Relaxed structures from a DFT study of Sn on Zn's site at the threading mixed (a+c) dislocation in ZnO (P63mc)

They can include metastable forms and reference structures, such as a clean host or a free molecule. Learned potentials proposed many of the starting structures, and made any amorphous part.

The defect in the dipole's cell (O336SnZn335, charge +2), relaxed in r2SCAN:
672
Lattice="19.4025 -19.5811 2.2742 19.1206 19.5811 -3.3933 0 0 10.4225" pbc="T T T"
O 21.889 9.299 -1.973
O 17.091 12.106 -2.012
O 23.544 12.131 -2.007
O 20.336 12.108 -1.939
O 15.595 14.988 -1.937
Zn 28.33 7.529 -1.768
O 18.88 14.921 -1.823
O 22.123 14.931 -1.831
Zn 13.813 10.269 -1.66
Zn 26.712 10.272 -1.628
O 17.634 17.728 -1.584
O 20.859 17.717 -1.609
Zn 26.86 4.765 -1.361
Zn 25.136 7.501 -1.432
Zn 17.018 10.201 -1.43
Zn 23.502 10.269 -1.403
Zn 15.459 13.049 -1.448
Zn 25.172 13.069 -1.424
Zn 18.689 7.412 -1.321
Zn 21.94 7.458 -1.289
Zn 20.272 10.228 -1.34
Zn 18.711 13.013 -1.304
Zn 21.953 13.043 -1.296
Zn 17.257 15.815 -1.162
O 30.881 1.93 -1.15
Zn 20.511 4.66 -1.111
Zn 23.725 4.686 -1.143
Zn 20.516 15.822 -1.129
Zn 28.889 2.092 -1.015
Zn 35.828 0.879 -0.921
Zn 32.754 1.052 -0.861
Zn 25.766 1.922 -0.888
Zn 19.277 18.613 -0.878
Zn 19.363 1.895 -0.833
Zn 22.566 1.898 -0.83
Zn 30.809 -0.858 -0.583
O 11.658 1.883 -0.556
O 32.823 4.609 -0.605
Zn 21.325 -0.896 -0.49
Zn 24.52 -0.89 -0.497
Zn 27.69 -0.832 -0.459
Zn 34.654 3.739 -0.404
O 7.224 4.704 -0.302
Zn 13.015 0.554 -0.244
O 31.674 -4.411 -0.084
Zn 26.565 -3.679 -0.146
O 10.557 4.621 -0.143
O 9.033 7.475 -0.094
Zn 3.663 0.914 0.022
Zn 6.854 0.93 -0.007
Zn 10.033 0.874 -0.025
O 29.926 4.668 0.004
Zn 17.026 -3.752 0.131
Zn 29.829 -3.649 0.11
O 10.696 10.317 0.059
Zn 28.364 -6.47 0.17
Zn 5.594 3.731 0.233
O 12.31 7.383 0.159
O 28.286 7.491 0.195
Sn 31.459 3.386 0.287
Zn 8.84 3.709 0.289
O 13.963 4.399 0.335
O 13.865 10.307 0.335
O 26.662 10.284 0.34
Zn 7.367 6.535 0.424
Zn 31.61 -6.366 0.494
Zn 12.131 3.564 0.496
O 15.472 7.359 0.475
O 25.118 7.484 0.537
O 15.487 13.132 0.54
O 25.115 13.113 0.55
O 12.341 -4.73 0.614
O 26.859 4.704 0.61
Zn 10.598 6.459 0.592
Zn 29.954 6.585 0.616
O 17.046 10.238 0.557
O 20.271 10.247 0.639
O 23.474 10.286 0.571
Zn 15.573 -6.577 0.669
O 33.814 -1.744 0.703
O 18.716 7.406 0.665
O 21.945 7.447 0.687
O 18.706 13.061 0.678
O 21.92 13.086 0.681
O 10.736 -7.49 0.779
O 17.255 4.544 0.762
O 23.745 4.647 0.832
Zn 12.231 9.266 0.794
Zn 28.33 9.369 0.795
O 17.244 15.891 0.825
Zn 33.333 -3.722 0.892
O 20.537 4.619 0.873
Zn 13.827 6.315 0.925
O 20.476 15.885 0.853
Zn 14.043 -3.921 1.022
O 32.463 1.677 1.011
O 29.058 1.952 0.994
Zn 13.796 12.18 0.978
O 35.716 0.99 1.066
O 25.839 1.862 1.1
Zn 26.765 6.609 1.085
Zn 15.398 9.254 1.067
Zn 25.113 9.36 1.116
O 19.221 18.686 1.1
O 7.579 -7.458 1.166
Zn 12.418 -6.587 1.2
O 9.29 -4.687 1.186
O 16.178 1.71 1.164
O 19.393 1.824 1.154
O 22.612 1.846 1.155
Zn 28.414 3.794 1.204
Zn 17.074 6.463 1.243
Zn 18.649 9.295 1.241
Zn 17.06 12.103 1.206
Zn 23.556 12.136 1.232
O 30.722 -0.697 1.33
Zn 15.585 3.614 1.339
Zn 23.569 6.545 1.319
Zn 21.899 9.329 1.261
Zn 20.327 12.104 1.291
Zn 15.547 14.959 1.263
Zn 10.812 -9.331 1.386
O 6.189 -4.631 1.449
Zn 20.339 6.521 1.365
Zn 18.867 14.883 1.403
Zn 22.113 14.909 1.402
O 11.327 -1.95 1.49
O 14.923 -1.391 1.53
O 18.129 -1.03 1.544
O 21.359 -0.964 1.493
O 24.576 -0.944 1.484
O 27.762 -0.897 1.519
Zn 35.496 -0.943 1.46
Zn 18.899 3.717 1.543
Zn 25.344 3.746 1.491
O 34.535 3.89 1.543
O 8.16 -1.823 1.633
Zn 22.153 3.733 1.579
Zn 17.649 17.655 1.64
Zn 20.85 17.675 1.622
Zn 9.244 -6.568 1.681
Zn 10.942 -3.837 1.738
O 4.953 -1.832 1.734
O 12.974 0.584 1.712
O 23.366 -3.744 1.786
O 26.636 -3.731 1.846
O 20.139 -3.764 1.853
Zn 32.5 -1.092 1.895
Zn 17.831 0.897 1.91
Zn 21.006 0.944 1.892
O 10.05 0.951 1.948
Zn 24.223 0.961 1.875
Zn 27.449 1.021 1.858
Zn 30.618 1.175 1.939
Zn 34.247 1.986 1.891
O 20.14 -14.888 2.042
O 23.358 -14.883 1.951
O 21.908 -6.544 2.028
O 25.154 -6.528 2.01
O 3.667 0.958 2.003
O 6.876 0.982 1.972
O 21.902 -12.114 2.11
O 25.15 -12.098 2.074
O 23.573 -9.322 2.095
O 26.835 -9.303 2.14
O 16.965 -3.895 2.091
Zn 7.817 -3.711 2.065
O 29.944 -3.656 2.105
Zn 14.858 0.623 2.081
O 20.341 -9.344 2.205
O 18.689 -6.604 2.217
O 28.421 -6.482 2.158
Zn 4.622 -3.719 2.214
Zn 22.968 -1.848 2.213
Zn 26.162 -1.839 2.231
O 5.61 3.779 2.217
O 31.385 3.861 2.228
O 16.98 -14.832 2.261
O 18.688 -12.097 2.292
Zn 19.769 -1.863 2.261
Zn 29.334 -1.79 2.297
Zn 13.045 -1.454 2.314
Zn 9.823 -0.974 2.32
O 8.879 3.779 2.279
Zn 19.878 -18.703 2.36
Zn 16.585 -1.983 2.353
Zn 6.584 -0.921 2.409
O 7.387 6.578 2.406
Zn 21.779 -15.877 2.547
O 17.1 -9.356 2.483
O 31.675 -6.324 2.495
Zn 21.769 -4.644 2.52
Zn 24.985 -4.629 2.506
Zn 3.362 -0.939 2.47
O 12.213 3.671 2.499
O 15.453 -12.136 2.645
O 15.482 -6.565 2.633
Zn 33.09 4.74 2.574
O 10.639 6.501 2.579
O 29.843 6.568 2.572
Zn 18.605 -15.893 2.687
Zn 23.54 -13.057 2.672
Zn 25.2 -10.241 2.729
Zn 23.537 -7.443 2.672
Zn 26.769 -7.421 2.723
Zn 18.63 -4.701 2.693
Zn 28.252 -4.586 2.661
Zn 11.735 1.736 2.663
Zn 2.08 1.852 2.737
Zn 5.285 1.881 2.692
Zn 8.494 1.871 2.695
Zn 20.332 -13.069 2.779
Zn 21.985 -10.263 2.768
Zn 28.438 -10.238 2.834
Zn 20.351 -7.47 2.787
O 12.272 9.28 2.789
O 28.249 9.334 2.761
O 13.909 -9.336 2.898
Zn 30.025 -7.375 2.933
O 13.845 -3.681 2.879
O 33.366 -3.51 2.909
Zn 7.242 4.672 2.923
O 13.881 6.319 2.928
Zn 17.161 -13.033 3.047
Zn 18.784 -10.252 2.963
O 13.848 12.191 2.977
O 12.302 -12.098 3.097
Zn 17.159 -7.482 3.077
Zn 31.586 -4.435 3.111
Zn 10.538 4.574 3.068
O 26.694 6.516 3.051
Zn 9.007 7.463 3.125
O 15.438 9.243 3.063
O 25.073 9.315 3.085
O 12.327 -6.522 3.168
Zn 15.499 -4.672 3.178
O 28.353 3.686 3.158
O 17.11 6.426 3.232
O 18.668 9.277 3.225
O 21.89 9.298 3.237
O 17.089 12.111 3.197
O 23.545 12.128 3.204
Zn 15.582 -10.273 3.308
O 15.651 3.538 3.345
Zn 29.985 4.765 3.259
O 20.34 6.474 3.345
O 23.536 6.478 3.293
Zn 10.649 10.309 3.274
O 20.336 12.106 3.272
O 15.575 15.007 3.267
O 10.732 -9.304 3.353
O 35.436 -0.867 3.438
Zn 12.242 7.363 3.368
Zn 28.335 7.517 3.433
O 18.877 14.918 3.39
O 22.123 14.928 3.38
Zn 13.958 -13.049 3.481
Zn 13.998 -7.481 3.538
O 25.295 3.649 3.463
O 18.912 3.651 3.533
Zn 13.845 4.392 3.515
O 9.159 -6.51 3.649
O 22.131 3.657 3.56
Zn 13.813 10.27 3.553
Zn 26.716 10.265 3.58
O 17.646 17.718 3.625
O 20.865 17.711 3.603
O 10.801 -3.709 3.702
O 32.4 -0.634 3.739
Zn 15.411 7.343 3.687
Zn 15.456 13.065 3.749
Zn 12.401 -10.239 3.758
O 27.409 0.929 3.842
O 34.218 2.072 3.845
Zn 25.143 7.493 3.78
Zn 17.017 10.205 3.778
Zn 23.506 10.265 3.808
Zn 25.174 13.065 3.786
Zn 12.505 -4.683 3.863
O 17.794 0.827 3.887
O 20.969 0.866 3.873
O 24.172 0.872 3.858
O 30.643 1.365 3.854
Zn 26.866 4.755 3.865
Zn 18.689 7.413 3.889
Zn 21.943 7.457 3.922
Zn 20.273 10.227 3.871
Zn 18.71 13.011 3.908
Zn 21.954 13.04 3.915
Zn 10.833 -7.458 4.025
O 7.726 -3.636 4.037
O 14.779 0.57 4.041
Zn 17.212 4.595 3.971
Zn 17.247 15.811 4.042
Zn 33.87 -1.878 4.061
Zn 20.512 4.661 4.099
Zn 23.729 4.684 4.07
Zn 20.514 15.819 4.08
O 4.56 -3.657 4.191
O 19.727 -1.934 4.24
O 22.933 -1.918 4.193
O 26.142 -1.909 4.21
O 19.845 -18.643 4.341
O 16.593 -2.105 4.329
O 29.348 -1.839 4.28
O 12.964 -1.327 4.277
O 9.732 -0.885 4.307
Zn 35.774 0.895 4.278
Zn 25.756 1.926 4.341
Zn 28.901 2.137 4.274
Zn 19.283 18.612 4.33
Zn 7.626 -7.456 4.409
Zn 9.324 -4.72 4.433
O 3.298 -0.873 4.449
O 6.507 -0.848 4.39
Zn 32.569 1.278 4.382
Zn 16.157 1.844 4.373
Zn 19.363 1.896 4.378
Zn 22.564 1.899 4.383
O 21.772 -15.836 4.526
O 21.718 -4.688 4.496
O 24.97 -4.663 4.489
O 32.957 4.819 4.524
O 23.537 -13.023 4.65
O 23.519 -7.45 4.649
O 18.563 -15.843 4.66
O 21.958 -10.249 4.742
O 25.205 -10.217 4.709
O 26.793 -7.412 4.709
O 18.542 -4.755 4.66
Zn 6.189 -4.654 4.689
O 28.294 -4.591 4.654
Zn 11.249 -2.078 4.73
Zn 21.327 -0.894 4.72
Zn 24.522 -0.889 4.714
Zn 27.677 -0.832 4.74
Zn 30.609 -0.468 4.698
O 2.022 1.909 4.713
O 5.236 1.937 4.67
O 8.455 1.938 4.674
O 11.657 1.881 4.655
O 20.304 -13.042 4.752
O 28.468 -10.214 4.822
O 20.294 -7.484 4.755
Zn 14.894 -1.307 4.762
Zn 18.109 -0.918 4.765
Zn 34.607 3.768 4.804
O 18.731 -10.245 4.931
O 30.079 -7.361 4.931
Zn 8.126 -1.877 4.863
O 7.224 4.703 4.909
O 17.107 -12.997 5.009
O 17.075 -7.503 5.043
Zn 23.333 -3.688 5.013
Zn 4.933 -1.871 4.965
Zn 13.014 0.552 4.968
Zn 18.289 -17.738 5.12
O 15.347 -4.772 5.133
O 31.69 -4.411 5.133
Zn 20.138 -3.681 5.084
Zn 26.571 -3.672 5.074
O 10.556 4.62 5.068
O 9.033 7.474 5.117
Zn 23.401 -14.916 5.185
Zn 25.13 -6.489 5.24
Zn 3.657 0.913 5.231
Zn 6.853 0.928 5.204
Zn 10.033 0.872 5.186
O 29.806 4.828 5.219
Zn 20.21 -14.929 5.283
Zn 21.944 -12.118 5.348
Zn 25.158 -12.102 5.305
O 15.515 -10.252 5.272
Zn 23.581 -9.3 5.329
Zn 21.914 -6.493 5.263
Zn 17.029 -3.75 5.34
Zn 29.864 -3.575 5.3
O 10.694 10.317 5.27
O 13.904 -12.982 5.431
Zn 20.385 -9.314 5.447
Zn 26.814 -9.287 5.367
Zn 28.374 -6.45 5.383
Zn 5.593 3.729 5.443
O 12.308 7.382 5.37
O 28.233 7.562 5.397
Zn 17.102 -14.876 5.525
Zn 18.777 -12.1 5.539
O 13.893 -7.515 5.502
Zn 18.735 -6.534 5.459
Zn 8.839 3.707 5.5
O 13.962 4.398 5.546
O 13.863 10.303 5.548
O 26.643 10.31 5.549
Zn 31.554 4.182 5.569
Zn 7.367 6.534 5.635
O 12.313 -10.258 5.723
Zn 17.192 -9.329 5.723
Zn 31.61 -6.359 5.705
Zn 12.13 3.562 5.707
O 15.471 7.357 5.686
O 25.102 7.494 5.747
O 15.497 13.102 5.739
O 12.34 -4.731 5.825
O 26.831 4.722 5.829
Zn 10.597 6.457 5.802
Zn 29.909 6.701 5.817
O 17.049 10.227 5.766
O 23.467 10.291 5.781
O 25.107 13.124 5.759
Zn 15.601 -12.095 5.88
Zn 15.577 -6.578 5.879
O 18.715 7.402 5.875
O 21.94 7.447 5.898
O 20.269 10.246 5.85
O 18.707 13.058 5.891
O 21.917 13.088 5.892
O 10.735 -7.489 5.99
O 33.824 -1.747 6.027
O 17.253 4.544 5.973
O 23.74 4.645 6.045
Zn 12.229 9.265 6.004
Zn 28.315 9.42 6.014
O 17.248 15.886 6.034
Zn 14.005 -9.346 6.139
O 20.534 4.617 6.084
Zn 13.825 6.314 6.136
O 20.477 15.886 6.063
Zn 14.042 -3.926 6.229
Zn 33.312 -3.693 6.154
O 29.025 2.012 6.249
Zn 13.795 12.179 6.183
O 35.794 0.977 6.258
O 25.824 1.86 6.324
Zn 26.753 6.623 6.296
Zn 15.397 9.252 6.278
Zn 25.107 9.367 6.327
O 19.217 18.685 6.311
Zn 12.415 -12.085 6.36
O 7.581 -7.464 6.375
Zn 12.417 -6.588 6.409
O 9.29 -4.688 6.396
O 32.624 1.323 6.357
O 16.177 1.711 6.374
O 19.39 1.825 6.365
O 22.606 1.843 6.368
Zn 28.451 3.868 6.39
Zn 17.067 12.087 6.418
Zn 23.553 12.139 6.443
Zn 15.583 3.615 6.55
Zn 17.073 6.462 6.454
Zn 23.564 6.543 6.53
Zn 18.651 9.289 6.452
Zn 21.897 9.328 6.472
Zn 20.328 12.102 6.502
Zn 15.58 14.909 6.482
Zn 10.807 -9.332 6.593
Zn 20.337 6.519 6.577
Zn 18.873 14.88 6.611
Zn 22.114 14.91 6.613
O 6.19 -4.634 6.66
O 11.329 -1.951 6.7
O 14.926 -1.385 6.741
O 21.353 -0.963 6.704
O 24.561 -0.951 6.695
O 27.708 -0.908 6.708
Zn 35.528 -0.934 6.684
O 30.577 -0.412 6.651
Zn 25.344 3.744 6.705
O 8.162 -1.824 6.844
O 18.129 -1.027 6.754
Zn 32.471 -0.644 6.832
Zn 18.897 3.717 6.754
Zn 22.15 3.731 6.79
O 34.534 3.868 6.765
Zn 20.849 17.674 6.831
Zn 9.242 -6.569 6.891
Zn 10.941 -3.838 6.949
O 4.956 -1.835 6.945
O 12.973 0.583 6.924
Zn 17.649 17.645 6.855
O 23.363 -3.747 6.997
Zn 27.478 1.019 7.022
O 18.226 -17.673 7.092
O 20.142 -3.76 7.063
O 26.626 -3.732 7.064
Zn 17.829 0.899 7.122
Zn 21.002 0.943 7.104
Zn 24.219 0.954 7.086
Zn 30.807 1.741 7.122
Zn 34.311 1.958 7.076
O 23.357 -14.885 7.162
O 21.911 -6.545 7.239
O 25.154 -6.531 7.221
O 3.678 0.956 7.212
O 6.88 0.981 7.182
O 10.051 0.95 7.158
O 20.137 -14.893 7.254
O 21.904 -12.116 7.321
O 25.151 -12.098 7.285
O 23.575 -9.324 7.306
O 16.97 -3.888 7.301
Zn 7.817 -3.712 7.275
O 29.952 -3.609 7.303
Zn 14.857 0.625 7.293
O 20.347 -9.342 7.416
O 26.837 -9.299 7.351
O 18.699 -6.593 7.426
O 28.425 -6.467 7.37
Zn 4.622 -3.722 7.424
Zn 22.959 -1.853 7.424
O 5.613 3.778 7.427
O 31.354 3.778 7.391
O 16.986 -14.836 7.485
O 18.7 -12.093 7.504
Zn 19.766 -1.862 7.473
Zn 26.148 -1.841 7.455
Zn 29.357 -1.708 7.453
Zn 13.048 -1.457 7.524
Zn 9.825 -0.975 7.531
O 8.881 3.779 7.49
Zn 19.86 -18.698 7.567
Zn 16.585 -1.978 7.563
Zn 6.585 -0.922 7.62
O 7.387 6.577 7.617
O 17.124 -9.328 7.691
O 31.669 -6.329 7.707
Zn 21.768 -4.647 7.732
Zn 24.981 -4.634 7.716
Zn 3.365 -0.94 7.68
O 12.214 3.671 7.71
Zn 21.777 -15.88 7.756
O 15.506 -12.063 7.846
O 15.491 -6.55 7.844
Zn 28.27 -4.555 7.85
Zn 33.068 4.629 7.813
O 10.639 6.501 7.79
O 29.834 6.584 7.785
Zn 18.6 -15.902 7.9
Zn 23.543 -13.059 7.883
Zn 25.203 -10.239 7.939
Zn 23.538 -7.445 7.884
Zn 26.775 -7.413 7.93
Zn 18.633 -4.693 7.905
Zn 11.735 1.735 7.874
Zn 2.095 1.852 7.948
Zn 5.291 1.881 7.903
Zn 8.497 1.87 7.906
Zn 20.336 -13.075 7.99
Zn 21.988 -10.266 7.98
Zn 28.437 -10.239 8.044
Zn 20.354 -7.469 7.998
O 12.272 9.279 8
O 28.248 9.343 7.98
O 13.924 -9.309 8.107
Zn 30.02 -7.375 8.143
O 13.846 -3.672 8.084
Zn 7.244 4.671 8.134
O 13.881 6.318 8.139
Zn 18.79 -10.249 8.175
O 33.389 -3.606 8.156
O 13.85 12.192 8.186
Zn 17.17 -13.03 8.251
O 12.322 -12.05 8.328
Zn 17.169 -7.461 8.291
Zn 31.563 -4.434 8.306
Zn 10.539 4.573 8.279
O 26.69 6.531 8.265
Zn 9.007 7.461 8.337
O 15.438 9.243 8.274
O 25.07 9.321 8.297
O 12.329 -6.509 8.379
Zn 15.503 -4.658 8.387
O 28.353 3.714 8.374
Zn 29.988 4.781 8.413
O 17.11 6.425 8.444
O 18.669 9.275 8.437
Zn 15.607 -10.221 8.529
O 23.534 6.48 8.505
Zn 10.648 10.305 8.486
O 10.726 -9.279 8.562
O 15.651 3.537 8.557
O 20.339 6.473 8.557
Zn 12.242 7.362 8.579
Zn 14.024 -12.937 8.713
Zn 14.004 -7.457 8.748
O 35.437 -0.866 8.66
O 18.912 3.65 8.745
O 25.294 3.65 8.681
Zn 13.845 4.392 8.727
O 32.39 -0.663 8.839
O 22.129 3.656 8.772
O 9.155 -6.5 8.86
O 10.801 -3.704 8.913
Zn 15.411 7.342 8.899
Zn 12.408 -10.188 8.967
O 27.423 0.912 9.032
Zn 12.509 -4.67 9.075
Zn 33.858 -1.939 9.117
O 17.795 0.825 9.099
O 20.971 0.864 9.086
O 24.178 0.871 9.072
O 34.286 2.056 9.055
Zn 10.834 -7.436 9.237
O 7.724 -3.631 9.248
Zn 17.212 4.594 9.183
O 14.78 0.57 9.254
O 4.557 -3.652 9.401
O 22.932 -1.919 9.406
O 26.147 -1.903 9.439
O 19.872 -18.649 9.548
O 16.591 -2.107 9.541
O 19.725 -1.937 9.452
O 29.298 -1.881 9.463
O 12.963 -1.326 9.488
O 9.731 -0.882 9.518
Zn 7.619 -7.437 9.623
Zn 9.323 -4.711 9.645
O 6.505 -0.845 9.601
Zn 16.158 1.844 9.585
O 21.778 -15.835 9.736
O 21.714 -4.69 9.708
O 24.963 -4.666 9.701
O 3.296 -0.87 9.66
O 18.576 -15.843 9.875
O 23.536 -13.023 9.861
O 25.201 -10.221 9.919
O 23.514 -7.451 9.862
O 26.784 -7.421 9.917
O 18.536 -4.761 9.873
Zn 6.187 -4.647 9.901
O 28.276 -4.616 9.851
Zn 11.248 -2.072 9.942
O 2.03 1.911 9.925
O 5.238 1.939 9.882
O 8.455 1.94 9.886
O 20.301 -13.04 9.964
O 21.954 -10.249 9.954
O 28.467 -10.215 10.033
O 20.288 -7.487 9.968
Zn 14.893 -1.307 9.973
Zn 18.107 -0.919 9.978
O 18.723 -10.25 10.144
O 30.078 -7.364 10.143
Zn 8.125 -1.873 10.075
O 17.097 -13.004 10.217
Zn 23.328 -3.69 10.225
Zn 4.931 -1.867 10.176
Zn 18.326 -17.739 10.333
O 17.066 -7.515 10.259
O 15.342 -4.773 10.343
Zn 20.133 -3.685 10.297
Zn 23.405 -14.915 10.396
Zn 20.218 -14.927 10.494
Zn 25.158 -12.104 10.516
O 15.501 -10.283 10.496
Zn 23.578 -9.302 10.54
Zn 21.909 -6.496 10.474
Zn 25.125 -6.492 10.452
Zn 21.943 -12.118 10.559
Zn 26.81 -9.294 10.578
Zn 17.1 -14.884 10.717
O 13.889 -13.072 10.68
Zn 18.768 -12.106 10.748
Zn 20.379 -9.318 10.658
O 13.89 -7.52 10.713
Zn 18.727 -6.542 10.673
O 12.313 -10.261 10.932
Zn 17.18 -9.344 10.939
Zn 15.584 -12.131 11.102
Zn 14.004 -9.347 11.356
Zn 12.419 -12.088 11.555
O 18.252 -17.67 12.31
